Calculations on 21R-silicon carbide in R3m, #160 (ε_[1-100] = +2.4%, uniaxial) with PBEsol yield a ΔE vs. the undeformed cell of 8.394 meV per atom and a uniaxial normal stress (compression negative) of 10.79 GPa.

Calculations on magnesium germanium nitride (MgGeN2) in R-3m, #166 (+3% (10-10) biaxial strain) with PET-OMAD-S (machine-learned potential) yield a ΔE vs. the undeformed cell of 22.16 meV per atom and a half-trace of the in-plane stress tensor (compression negative) of 11.90 GPa.

Calculations on Al3PSb2 in Imm2 (+4.5% biaxial strain in the (001) plane, other dimensions held) with PET-OMat-S (machine-learned potential) yield a ΔE vs. the undeformed cell of 39.81 meV per atom and a half-trace of the in-plane stress tensor (compression negative) of 4.812 GPa.

Calculations on Ag3AlGa2O6 in C2/m (-1% uniaxial strain along [001]) with CHGNet 0.3.0 (machine-learned potential) yield a ΔE vs. the undeformed cell of 0.465 meV per atom and a uniaxial normal stress (compression negative) of -1.240 GPa.

Calculations on scandium tantalate (ScTaO4) in C2/c, #15 (-1.2% (001) biaxial strain) with PET-OMat-S+D3(BJ) (machine-learned potential) yield a ΔE vs. the undeformed cell of 2.396 meV per atom and a half-trace of the in-plane stress tensor (compression negative) of -3.012 GPa.

With PBEsol, we obtain for Li5CuO4 in C2/m (-1.5% biaxial strain in the (100) plane, other dimensions held) a ΔE vs. the undeformed cell of 2.736 meV per atom and a half-trace of the in-plane stress tensor (compression negative) of -3.218 GPa.

Calculations on Cs2KMoBrF5 in I4mm, #107 (+3% (001) biaxial strain) with CHGNet 0.3.0+D3(BJ) (machine-learned potential) yield a ΔE vs. the undeformed cell of 5.585 meV per atom and a half-trace of the in-plane stress tensor (compression negative) of 1.227 GPa.

With r²SCAN, we obtain for bismuth metasilicate (Bi2SiO5) in Cmc2_1, #36 (ε_[100] = -2%, uniaxial) a ΔE vs. the undeformed cell of 1.743 meV per atom and a uniaxial normal stress (compression negative) of -1.964 GPa.

Calculations on GaAl2B2Sb5 in R3m, #160 (ε_[0001] = -0.5%, uniaxial) with AM05 yield a ΔE vs. the undeformed cell of 0.257 meV per atom and a uniaxial normal stress (compression negative) of -0.659 GPa.

Calculations on cadmium silicon phosphide chalcopyrite (-0.5% (001) biaxial strain) with PBEsol yield a ΔE vs. the undeformed cell of 0.391 meV per atom and a half-trace of the in-plane stress tensor (compression negative) of -0.525 GPa.

With WC, we obtain for NaCl-type barium telluride (+0.75% (001) biaxial strain) a ΔE vs. the undeformed cell of 1.120 meV per atom and a half-trace of the in-plane stress tensor (compression negative) of 0.566 GPa.

Calculations on 2H-indium arsenide (ε_[11-20] = +1%, uniaxial) with GFN1-xTB (tight binding) yield a ΔE vs. the undeformed cell of 0.367 meV per atom and a uniaxial normal stress (compression negative) of 0.431 GPa.

Calculations on half-Heusler ZrCoAs (+1.2% (001) biaxial strain) with r2SCAN-L yield a ΔE vs. the undeformed cell of 4.062 meV per atom and a half-trace of the in-plane stress tensor (compression negative) of 3.496 GPa.

Calculations on cinnabar cadmium telluride ((10-10) biaxial strain, ε∥ = +2.4%, ε⊥ = 0) with PET-MAD-S 1.6 (machine-learned potential) yield a ΔE vs. the undeformed cell of 10.97 meV per atom and a half-trace of the in-plane stress tensor (compression negative) of 2.210 GPa.

Calculations on rhombohedral barium titanate (-1.6% (11-20) biaxial strain) with TPSS yield a ΔE vs. the undeformed cell of 8.098 meV per atom and a half-trace of the in-plane stress tensor (compression negative) of -6.050 GPa.

With PET-OMat-S (machine-learned potential), we obtain for ScBiO3 in Cc, #9 ((100) biaxial strain, ε∥ = +3%, ε⊥ = 0) a ΔE vs. the undeformed cell of 14.76 meV per atom and a half-trace of the in-plane stress tensor (compression negative) of 5.218 GPa.

Calculations on InAl3P3Sb in Pmm2 (+3% biaxial strain in the (001) plane, other dimensions held) with PET-OMAD-S (machine-learned potential) yield a ΔE vs. the undeformed cell of 18.70 meV per atom and a half-trace of the in-plane stress tensor (compression negative) of 3.977 GPa.

Calculations on Au2ZnSiS4 in Pmn21 (-3.6% biaxial strain in the (001) plane) with r²SCAN yield a ΔE vs. the undeformed cell of 9.408 meV per atom and a half-trace of the in-plane stress tensor (compression negative) of -2.128 GPa.

Calculations on Zn2Cd3SSe4 in Imm2, #44 (+0.75% (001) biaxial strain) with PBEsol yield a ΔE vs. the undeformed cell of 0.489 meV per atom and a half-trace of the in-plane stress tensor (compression negative) of 0.415 GPa.

With AM05, we obtain for HgZnSSe in P3m1, #156 (+2% (0001) biaxial strain) a ΔE vs. the undeformed cell of 5.256 meV per atom and a half-trace of the in-plane stress tensor (compression negative) of 1.756 GPa.

Calculations on GaAl2B2N5 in Cm, #8 ([001], [010] shear strain component = +1.8%) with r²SCAN yield a ΔE vs. the undeformed cell of 1.484 meV per atom and a shear stress component of 3.073 GPa.

Calculations on Ti2Sn2Te3SSe4 in P1, #1 ([010], [001] shear strain component = +2.4%) with optPBE-vdW yield a ΔE vs. the undeformed cell of 0.586 meV per atom and a shear stress component of 0.239 GPa.

With r²SCAN, we obtain for Cs2PbBr4 in C2/m, #12 (+2% (010) biaxial strain) a ΔE vs. the undeformed cell of 2.645 meV per atom and a half-trace of the in-plane stress tensor (compression negative) of 0.515 GPa.

Calculations on hexagonal-diamond germanium in P6_3/mmc, #194 ([0001], [11-20] shear strain component = +4.5%) with GFN1-xTB (tight binding) yield a ΔE vs. the undeformed cell of 4.238 meV per atom and a shear stress component of 1.241 GPa.